Computed values

Compound, Space group, System, Theory, Remark, E_surf [J m-2]
rhombohedral Sc4Au2AgGa, R-3m, "(11-20) surface, 4.7 Å film", HSE06, doubtful: it includes the strain energy of another functional's geometry, 1.2